Calculated properties

r2SCAN+rVV10 gives the etch step F(g) → F (on its neighbour Si), with the surface's Si-Si parted (the first reaction of F• near the Si-Si back bond of (*Si)2(*SiH)SiF) on Si(100)-(2×1), with one H on each dimer atom (1.18 nm² cell) (remark: its electronic state is in doubt) an equilibrium length of the newly formed Si-F bond in the optimized product structure of 1.66 Å.
r2SCAN+rVV10 gives the etch step (*N)2(*NH)SiF + HF(g) → (*N)(*NH)SiF2 + *NH (HF breaking the Si-N back bond (to *N), with a neighbouring group of the surface as the proton's relay) on a-Si₃N₄ surface at coverages of 4.3 nm⁻² for NH₂ and 4.3 nm⁻² for NH (at the Si that starts bonded to F at 1.61, N at 1.70, N at 1.78 and N at 1.82 Å, whose 1.82 Å bond breaks, 1.16 nm² cell) (remark: its edge-sharing tetrahedra may be unusually reactive; one patch of a glass that a learned potential made; one site of one small amorphous model; the surface is metastable, as it has a lower form) a Si–F distance of the newly created bond at the product geometry of 1.60 Å, a r(N–H) of the shorter new bond in the product of 1.01 Å and a newly formed N-H bond distance in the relaxed product, longer of two of 1.01 Å.